First-principles data

1. Heusler ZrCo₂Al, (110) facet, 10.6 Å film: HSE12s (remark: doubtful) density of states within about 0.2 eV of the Fermi level 0.436 states/eV per atom
2. PuTe2 in P4/nmm, (100) surface, 10.9 Å film: PBEsol calculated band gap 0.00 eV
3. cubic V₃Ga₂N in P4₁32, No. 213, F_{N} defect, 1 in 4: mBEEF density of states within about 0.4 eV of the Fermi level 0.636 states/eV per atom
4. tetragonal Ba₂Au in I4₁/amd, No. 141, Ni_{Au} defect, 1 in 8: r2SCAN density of states within about 0.4 eV of the Fermi level 0.832 states/eV per atom